DFT results

formula; space group; system; theory; remark; result; experimental value
Ag4CoFePd6; I4/mmm, No. 139; -; GAM; not the ground state; enthalpy of formation -0.1 eV per atom; -
CoNiCu10; C2/m; -; LDA; -; net magnetization 0.1 Bohr magnetons per atom; -
Bi3PtCa2; R32, No. 155; -; BEEF-vdW; doubtful: this method may have relaxed the cell to another structure than the given one; mean atomic volume 33 Å³ per atom; -
Ti2BiKO6; P4mm, No. 99; -; PBE0; doubtful: it relaxed to a cell whose proportions differ from the given one's by over 8%; theoretical minimum vertical band gap 5.051 eV; K0.5Bi0.5TiO3 (alloy, P4mm): optical gap = 3.01 eV (ceramic, direct, (αhν)^2 plot, UV-visible Tauc plot)
InNbZr2; P4/mmm, No. 123; -; HSE12; -; "D(E) averaged from about 0.2 eV below to about 0.2 eV above EF 0.687 states/eV per atom; Fermi-surface average of vF 4.671 10⁵ m/s"; -
Pb4S3Se; C2/m, No. 12; -; r²SCAN; doubtful; "mean electronic dielectric constant ε∞ 14.70; directionally averaged long-wavelength refractive index 3.834"; -
MgZnSn2O6; R3; -; GGA-PBEsol; -; lowest optical phonon frequency at Γ (imaginary shown as negative) 124.2 cm⁻¹; -
Al3NP2; Imm2, No. 44; -; WC; -; theoretical minimum vertical band gap 0.255 eV; -
WSrCd2O6; C2/m, No. 12; -; HSE; -; compression modulus 117 GPa; -
B4 magnesium selenide; -; -; GGA-PBEsol; -; mean atomic volume 26 Å³ per atom; -
ottemannite (Sn2S3); Pnma; -; r²SCAN; -; lowest optical phonon frequency at Γ (imaginary shown as negative) 27.23 cm⁻¹; -
Al2GaScN4; Pmm2, No. 25; +1% equibiaxial strain in (001); GGA-PBEsol; -; εs 10; -